DFT results

V2Mn3Ga (Cmmm) by r2SCAN meta-GGA -> bulk modulus B0 95 GPa
Zn8TeSe7 (F-43m, #216) by HSE06 hybrid DFT -> computed electronic band gap 2.1 eV
silver orthovanadate (I-42m, #121) by the Bethe-Salpeter equation for an X-ray absorption spectrum (on r²SCAN's bands) -> X-ray absorption cross section at the first maximum of the oxygen K edge from the Bethe–Salpeter equation 1.91 Mb
Fe5B2 (C2/c), (11-3) surface by r²SCAN+rVV10 -> surface formation energy 3.0 J m⁻²
thorium tellurite (P2_1/c, #14) by r2SCAN meta-GGA -> phononic thermal conductivity κph parallel to the crystallographic a axis at room temperature from the BTE at the r2SCAN level 1.71 W/(m K), lattice thermal conductivity along the b axis at room temperature (BTE, r2SCAN) 1.61 W/(m K), κph ∥ c (300 K, BTE, r2SCAN) 1.36 W/(m K), thermal-conductivity-weighted median phonon mean free path at room temperature from r2SCAN BTE calculations 25.3 nm, isotope-pure κph at room temperature, averaged over directions (BTE, r2SCAN) 1.53 W/(m K), four-phonon contribution to the total scattering rate of heat-carrying phonons at room temperature (BTE, r2SCAN) 15.2 %
SrCaGe (Pnma, #62) by r²SCAN with independent particles and HSE06's gap, where absorption reaches 1 per μm -> absorption onset (α = 1 μm⁻¹) 0.91 eV
LiMnHfSe4 (Imma, #74) by r2SCAN meta-GGA -> bulk modulus B0 47 GPa
BiCu3Mn4O12 (Im-3, #204) by r2SCAN meta-GGA -> maximum magnetic moment on an individual atom 2.73 μB, Js 0.60 T, modulus of the electron spin polarization P(EF) 100 %, E(lowest non-FM order) − E(FM) -74 meV per magnetic atom
AlSiCN (P3m1, #156) by fully quasi-harmonic phonons in HSE06 (with r²SCAN's k-mesh correction) -> αV/3 (300 K, full QHA, HSE06) 2.6 ppm/K
ZnMnGa4S8 (P-4, #81) by r²SCAN+rVV10 -> thermal-conductivity-weighted median phonon mean free path at room temperature from r2SCAN BTE calculations 135.9 nm, four-phonon contribution to the total scattering rate of heat-carrying phonons at room temperature (BTE, r2SCAN) 8.0 %
bismuth selenide (R-3m, #166) by r²SCAN+rVV10 -> r2SCAN-BTE phonon thermal conductivity at room temperature, maximised over all directions 2.66 W/(m K)
CrPd4 (I4/m) by r2SCAN meta-GGA -> mass per unit volume 10.75 g/cm³, energy relative to competing phases 11 meV per atom, cohesive energy 4.10 eV atom⁻¹, density of states at the Fermi level 1.00 per eV per atom
(110)-oriented Ca4Ni3In16 surface (P4/mmm, #123), no spin by r2SCAN meta-GGA -> surface formation energy 0.7 J m⁻²
HfZr2Ni (Cmcm, #63) by r2SCAN meta-GGA -> E_f -0.2 eV atom⁻¹
Ba6Ga2O (P21/c) by r2SCAN meta-GGA (remark: without scattering by electrons or spins; metallic, and in good metals electrons carry most of the heat; the lattice part leaves out scattering by electrons, so may be too high) -> phononic thermal conductivity κph parallel to the crystallographic a axis at room temperature from the BTE at the r2SCAN level 0.76 W/(m K), lattice thermal conductivity along the b axis at room temperature (BTE, r2SCAN) 0.62 W/(m K), κph ∥ c (300 K, BTE, r2SCAN) 0.70 W/(m K), isotope-pure κph at room temperature, averaged over directions (BTE, r2SCAN) 0.70 W/(m K), r2SCAN-BTE phonon thermal conductivity at room temperature, maximised over all directions 0.77 W/(m K)
(111)-oriented YMn4Ga4Al4 surface (I4/mmm, #139) by r2SCAN meta-GGA -> surface formation energy 1.4 J m⁻²
Zr11VO24 (P1, #1) by HSE06 hybrid DFT -> computed band gap including spin-orbit coupling 3.40 eV
calcium azide (Fddd, #70) by r2SCAN meta-GGA -> computed minimum direct band gap 3.90 eV
(010)-oriented NdMoO4Br surface (P-1, #2) by r2SCAN meta-GGA -> surface formation energy 0.4 J m⁻²
KDyO2 (R-3m, #166) by r2SCAN meta-GGA -> volume per atom 16 Å³ per atom
Au8SnS6 (Pna2_1, #33) by r2SCAN meta-GGA -> computed electronic band gap 1.1 eV
trigonal lithium hexafluorozirconate by r²SCAN+D4 -> modulus of rigidity (G) 42 GPa, E 105 GPa
(2-1-11)-oriented Zr6N surface (P-31m, #162) by r2SCAN meta-GGA -> vacuum work function 3.7 eV
TiMnFe4 (P3m1, #156) by r2SCAN meta-GGA -> computed electronic band gap 0.0 eV
Cu5V2O10 (P-1, #2), temperature: 300 by Boltzmann equation in PET-OMat, on a structure that the potential relaxed and DFT didn't -> relative weight of the Wigner coherence term in κ_lat at room temperature (BTE with an ML interatomic potential) 22.39 %, 4ph share of the total scattering rate of heat-carrying phonons at room temperature (phonon BTE with an ML potential) 15.0 %, MLIP-BTE mean free path Λ50 at 50% thermal conductivity accumulation at room temperature 7.2 nm, aa component of the lattice thermal conductivity tensor at room temperature (phonon Boltzmann equation, ML interatomic potential) 2.31 W/(m K), lattice thermal conductivity κb at room temperature from BTE calculations with an ML potential 1.18 W/(m K), c-axis phonon thermal conductivity κph at room temperature (Boltzmann transport equation, MLFF) 2.17 W/(m K)
VCr (Pm-3m, #221) by revTPSS -> net spin moment 0.0 μB/atom
RbKTe (P4/nmm) by HSE06+D3 -> computed electronic band gap 2.8 eV
Ti2V2O7 (P-1, #2), temperature: 300 by Boltzmann equation in r²SCAN+U (remark: without scattering by spins) -> average lattice thermal conductivity at room temperature (r2SCAN+U) 10.23 W/(m K), smallest principal value of the lattice thermal conductivity tensor at room temperature from the Boltzmann transport equation with r²SCAN+U 8.89 W/(m K), κ_lat anisotropy ratio (max/min) at room temperature from BTE calculations using r2SCAN with a Hubbard U correction 1.28
CdZn2S3 (Cc) by r2SCAN meta-GGA -> mass per unit volume 4.40 g/cm³, energy relative to competing phases 10 meV per atom, cohesive energy 3.06 eV atom⁻¹
BiIrSe (P213) by phonons at Γ and the response to a field (r²SCAN+rVV10) -> relative permittivity εr (static, AMSET input) 27.3, effective energy of the polar optical phonons 19 meV
(100)-oriented BaNb4O6 surface (P4/mmm, #123) by r2SCAN meta-GGA -> surface formation energy 1.4 J m⁻²
Pb4SnTe5 (R-3m) by r²SCAN+rVV10 -> modulus of rigidity (G) 28 GPa, E 70 GPa